DFT results

r²SCAN+D3(BJ) predicts that HfZr2S6 (space group P-31m) has a computed bandgap energy of 1.21 eV.